Calculated properties

| compound | space group | method | result |
|---|---|---|---|
| CaCoRuGe2 | I-4m2 | hybrid DFT (HSE06) | C33 160.8 GPa; C44 54.45 GPa; ν_H 0.247; polycrystalline longitudinal sound velocity 5.396 km s⁻¹; aggregate shear-wave velocity V_S 3.128 km s⁻¹; Debye characteristic temperature from elastic data 401.6 K |
| SrPdO₃ | P6₃mc | DFT-PBEsol | C33 232.2 GPa; C44 1.93 GPa; maximum zone-centre phonon frequency ω_max of the modelled cell 627.2 cm^-1; ν_H 0.377 |
| Hf₂Nb₂Ga | I4/mmm | DFT-PBEsol | C33 185.6 GPa; C44 58.22 GPa; polarization-averaged intraband plasma energy 5.061 eV; ab-plane unscreened plasma frequency 5.763 eV; intraband plasma frequency ω_p (E ∥ c) 3.227 eV; directionally averaged resistivity–mean free path product 8.912 10⁻¹⁶ Ω m² |
| HfAgGa | P-6m2 | hybrid DFT (HSE06) | C33 200.6 GPa; C44 66.01 GPa; maximum zone-centre phonon frequency ω_max of the modelled cell 215.2 cm^-1; ν_H 0.267; polycrystalline longitudinal sound velocity 4.421 km s⁻¹; aggregate shear-wave velocity V_S 2.493 km s⁻¹ |
| Ni5GeAl | P4/mmm | DFT-PBEsol | C33 175.7 GPa; C44 109.2 GPa; ν_H 0.346; polycrystalline longitudinal sound velocity 5.590 km s⁻¹; aggregate shear-wave velocity V_S 2.714 km s⁻¹; Debye characteristic temperature from elastic data 397.1 K |
| CsRb₂BiF₆ | R3 | DFT-PBEsol | C33 21.72 GPa; C44 9.07 GPa; ν_H 0.342; polycrystalline longitudinal sound velocity 2.761 km s⁻¹; aggregate shear-wave velocity V_S 1.354 km s⁻¹; Debye characteristic temperature from elastic data 158.3 K |
| ordered W₂.₅Mo₀.₅Al | P-4m2 | DFT-PBEsol | C33 512.1 GPa; C44 123.0 GPa; ν_H 0.264; polycrystalline longitudinal sound velocity 5.596 km s⁻¹; aggregate shear-wave velocity V_S 3.168 km s⁻¹; Debye characteristic temperature from elastic data 423.9 K |
| MgSc₂ZrN₄ | I-42m | hybrid DFT (HSE06) | C33 185.2 GPa; C44 78.84 GPa; ν_H 0.340; polycrystalline longitudinal sound velocity 7.444 km s⁻¹; aggregate shear-wave velocity V_S 3.668 km s⁻¹; Debye characteristic temperature from elastic data 505.0 K |
| CaNiAgSi2 | I-4m2 | HSE12s | C33 162.5 GPa; C44 46.53 GPa; ν_H 0.311; polycrystalline longitudinal sound velocity 5.492 km s⁻¹; aggregate shear-wave velocity V_S 2.877 km s⁻¹; Debye characteristic temperature from elastic data 371.5 K |
| Ti₃Zn₂Ga | P4/mmm | DFT-PBEsol | C33 173.5 GPa; C44 111.1 GPa; polarization-averaged intraband plasma energy 4.308 eV; ab-plane unscreened plasma frequency 4.715 eV; intraband plasma frequency ω_p (E ∥ c) 3.348 eV; directionally averaged resistivity–mean free path product 9.482 10⁻¹⁶ Ω m² |
| LaCu2Al3 | P6/mmm | HSE12s | C33 164.1 GPa; C44 74.69 GPa; ν_H 0.226; polycrystalline longitudinal sound velocity 5.607 km s⁻¹; aggregate shear-wave velocity V_S 3.335 km s⁻¹; Debye characteristic temperature from elastic data 420.1 K |
| Nb₂Cr₃Co | R-3m | DFT-PBEsol | C33 401.4 GPa; C44 70.61 GPa; ν_H 0.362; polycrystalline longitudinal sound velocity 6.402 km s⁻¹; aggregate shear-wave velocity V_S 2.978 km s⁻¹; Debye characteristic temperature from elastic data 423.1 K |
| Zr₄MgSn | I422 | DFT-PBEsol | C33 160.4 GPa; C44 63.22 GPa; polarization-averaged intraband plasma energy 2.555 eV; ab-plane unscreened plasma frequency 2.259 eV; intraband plasma frequency ω_p (E ∥ c) 3.062 eV; directionally averaged resistivity–mean free path product 19.70 10⁻¹⁶ Ω m² |
| ScNb₂Si₂ | P4/mbm | DFT-PBEsol | C33 291.5 GPa; C44 134.9 GPa; ν_H 0.210; polycrystalline longitudinal sound velocity 7.453 km s⁻¹; aggregate shear-wave velocity V_S 4.515 km s⁻¹; Debye characteristic temperature from elastic data 588.1 K |
| LaSiAl3 | I4mm | hybrid DFT (HSE06) | C33 137.5 GPa; C44 25.03 GPa; ν_H 0.339; polycrystalline longitudinal sound velocity 5.392 km s⁻¹; aggregate shear-wave velocity V_S 2.659 km s⁻¹; Debye characteristic temperature from elastic data 326.9 K |
| TiNbGaC | P-3m1 | DFT-PBEsol | C33 291.6 GPa; C44 125.2 GPa; ν_H 0.215; polycrystalline longitudinal sound velocity 6.976 km s⁻¹; aggregate shear-wave velocity V_S 4.202 km s⁻¹; Debye characteristic temperature from elastic data 577.0 K |